First-principles data

- Y4As3F3 (space group P2/m), oxygen atom occupying a fluorine lattice site (O_F) (2-fold site), O doping level: 16.7%: PBE (remark: doubtful) net spin moment of the cell 0.330 μB, largest spin moment on one atom 0.042 μB
- ordered Ge0.5Si2.5N4 (space group I-4), oxygen atom occupying a nitrogen lattice site (O_N) (next to 1 Ge and 2 Si), substituted fraction x = 1/16: PBE net spin moment of the cell 1 μB, largest spin moment on one atom 0.138 μB